DFT results

- Cd2Hg3STe4 in Cm, no. 8, (0 1 0) surface, 9.0 Å thick layer: optPBE-vdW electron affinity (EA) 4.43 eV
- PbSnS2 in C2/m, no. 12, (0 1 0) surface, 8.2 Å thick layer: GGA-PBEsol electron affinity (EA) 3.47 eV
- Cs5HF4 in I4/m, no. 87, (1 1 0) surface, 20.1 Å thick layer: GGA-PBEsol electron affinity (EA) 0.63 eV
- Pb4Se3Te in Imm2, (100) surface, 15.5 Å film: HSE electron affinity (EA) 3.78 eV
- GaAlP2 in P21/m, (001) surface, 19.3 Å film: HSE electron affinity (EA) 3.68 eV
- HfZrS3Te in Pm, no. 6, 2D form, thickness of 2 layers: HSE06+D3 electron affinity (EA) 4.86 eV
- KPb2C2O6F in P6_3/mmc, no. 194, 2D form, thickness of 2 layers: vdW-DF-C09 electron affinity (EA) 2.28 eV
- Ga2BAs3 in I-4m2, (100) surface, 7.5 Å film: MS-PBEl electron affinity (EA) 4.30 eV
- GeSiO4 in P-421m, (001) surface, 11.2 Å film: r²SCAN electron affinity (EA) 5.06 eV
- InGa3PAs3 in P1, (010) surface, 4.0 Å film: HSE electron affinity (EA) 3.38 eV
- BaPdO3 in P63mc, (11-20) surface, 5.7 Å film: r²SCAN+rVV10 electron affinity (EA) 3.21 eV
- Bi2Ti2O7 in C2/m, (110) surface, 16.7 Å film: optB86b-vdW electron affinity (EA) 3.70 eV
- Rb2YScS4 in P-3m1, no. 164, (11-20) surface, 5.9 Å thick layer: r²SCAN electron affinity (EA) 2.42 eV
- Mg2Nb2O7 in C2/m, (010) surface, 4.4 Å film: r²SCAN electron affinity (EA) 2.59 eV
- KLi2F3 in I4/mmm, no. 139, (1 0 0) surface, 9.4 Å thick layer: LDA electron affinity (EA) 1.30 eV
- Na3H2I in Immm, no. 71, (0 1 0) surface, 9.4 Å thick layer: GGA-PBEsol electron affinity (EA) 1.15 eV
- InGeTe in R-3m, no. 166, 2D form, 1-layer: r²SCAN+D3(BJ) electron affinity (EA) 4.91 eV
- Y2VAsO8 in I-4m2, no. 119, (1 0 0) surface, 10.6 Å thick layer: vdW-DF-cx electron affinity (EA) 4.21 eV
- AgZn2GaO4 in I-42m, (100) surface, 7.2 Å film: GGA-PBEsol electron affinity (EA) 5.99 eV
- W2Mo3S9Se, 2D form: HSE (remark: doubtful) electron affinity (EA) 3.88 eV
- SrPbSe2 in R-3m, (11-20) surface, 8.7 Å film: GGA-PBEsol electron affinity (EA) 2.61 eV
- Cd2HgO3 in R-3m, (11-20) surface, 3.4 Å film: HISS+SOC electron affinity (EA) 3.44 eV
- YInSe3 in R3m, no. 160, 2D form, 1-layer: HSE06+D3(BJ) (remark: doubtful) electron affinity (EA) 4.19 eV
- Zr2TiS3Se3 in Cm, sheet, 2 layers: HSE06+D3 electron affinity (EA) 5.28 eV